Computed values

Al substituting for Si at the (112)[1-10] symmetric tilt grain boundary in C11b WSi2, substituting for Si 2.8 Å from the boundary plane, one solute atom per 0.82 nm²
functional: r²SCAN
remark: not checked against measurements
segregation energy relative to a substitutional site in bulk WSi₂ (negative = favorable segregation): -0.09 eV